Calculated properties

## orthorhombic CaRu2P2 (Fmmm)
HSE06 results
DOS within ~0.4 eV of E_F: 0.222 states/eV per atom

## monoclinic Cu2GaS3 (Cm)
HSE06 results
DOS within ~0.4 eV of E_F: 0.389 states/eV per atom

## rhombohedral In4Al3N2Sb5 (R3m)
TASK results
DOS within ~0.4 eV of E_F: 0.133 states/eV per atom

## cubic SnSe2 (Pa-3)
r2SCAN+rVV10 results
remark: doubtful
DOS within ~0.4 eV of E_F: 0.430 states/eV per atom

## NiSn2 (Fm-3m)
SCAN results
remark: doubtful: the k-mesh, or the interpolation on it, may be too coarse
DOS within ~0.4 eV of E_F: 0.417 states/eV per atom

## 3R-NbSe2 (R3m)
vdW-DF3-opt2 results
DOS within ~0.4 eV of E_F: 0.737 states/eV per atom

## monoclinic Pd2GaAl2 (C2/m)
LDA results
DOS within ~0.4 eV of E_F: 0.247 states/eV per atom

## orthorhombic SrZn2 (Imma), lattice parameters set to SrAl2 values
LDA results
DOS within ~0.4 eV of E_F: 0.671 states/eV per atom